Calculated properties

When the reaction Ga(CH3)3(g) → Ga(CH3)2* + CH3* (dissociative adsorption) at two neighbouring top atoms (bare Si and bare Si) on otherwise H-passivated Si(111) surface (1.15 nm² supercell) is calculated with RPBE//r2SCAN+rVV10 (remark: not checked against measurements), the binding energy before reaction (negative if bound) is 0.12 eV and the energy change on going from the separated reactants to the product is -2.23 eV.